Calculated properties

compound & symmetry & theory & remark & net magnetic moment μ [Bohr magnetons per atom] \\
\hline
Sr₆Sn₂Ge & P-62m & r2SCAN & - & 0.00 \\
Li₂AuSb & F-43m & HSEsol & - & 0.00 \\
AcCl₃ & P6₃/m & r²SCAN+rVV10 & - & 0.00 \\
Li4NdTe3 & R-3m & r2SCAN & 4f moments left out & 0.00 \\
MnHfO3 & Pnma & r²SCAN+U & - & 0.00 \\
MgPd₂Al₂ & P-3m1 & r2SCAN & - & 0.00 \\
Li₂ZrN₂ & P-3m1 & r²SCANh & - & 0.00 \\
VFe2B2 & Cmmm & r2SCAN & - & 0.00 \\
Fe₂Ga₂SiN₅ & C2 & r2SCAN & - & 0.00 \\
Lu₂O₂Se & P-3m1 & vdW-DF-cx & - & 0.00 \\
PuCrH8 & P4/nnc & r2SCAN & - & 0.00 \\
Hf₅N₄S₄ & P2/m & HSE06 & - & 0.00 \\
Co3Ni & P4/mmm & r2SCAN & - & 1.58 \\
Li5Fe2N4 & I222 & r2SCAN & - & 0.00 \\
Ra₂AgO₃ & Immm & r2SCAN & - & 0.00 \\
BaAgO₂Br & Cmcm & r²SCANh & - & 0.00 \\
K2Ca2Ir2O9 & C2 & r2SCAN & - & 0.00 \\
Ba₂Sc₂O₅ & P4/nmm & r2SCAN & - & 0.00 \\
Tl₂InNbTe₄ & I-42m & r²SCAN+rVV10 & - & 0.00 \\
CsTl3(CO3)Cl2 & Pm & r²SCAN+rVV10 & - & 0.00 \\
NiPdO2 & R-3m & PBEsol & - & 0.00 \\
Li₂CuF₄ & C2/c & r2SCAN & - & 0.00 \\
Gd₂Ir₆Cu₆Zn₅ & R-3m & r2SCAN & - & 0.74 \\
Li₂CdGe & P-3m1 & r2SCAN & - & 0.00 \\